Calculated properties

We ran r²SCAN on In at the Ga position (site 2 of 2) in gallium aluminum arsenide (Ga$_{2}$AlAs$_{3}$) [P6$_{3}$mc] (on 1 of 12 sublattice sites) and found that its lattice parameter along the a axis is 4.014 Å, its lattice constant c is 19.85 Å, its ⟨d⟩ from the doped site to its 4 NNs is 2.603 Å and its ΔV$_{atom}$/V$_{atom}$ is 1.256 %.